DFT results

1. MgCdSi₂As₄ [I4̄], uniaxially strained by +2.4% along [110]: PBEsol calculated Eg^dir 0.967 eV
2. vanadium digermanide [I4/mmm]: PBEsol density of states within about 0.2 eV of the Fermi energy 0.425 states/eV per atom, mean Fermi velocity ⟨vF⟩ 4.850 10⁵ m/s, direction-averaged ωp 4.586 eV, in-plane Drude plasma frequency 4.915 eV, c-axis Drude plasma frequency 3.845 eV, directionally averaged resistivity–mean free path product 12.85 10⁻¹⁶ Ω m²